First-principles data

1. Zn$_{7}$Cu$_{2}$La$_{3}$ (space group C2/m), (100) facet, d$_{slab}$ = 8.8 Å: r2SCAN+SOC computed band gap 0.00 eV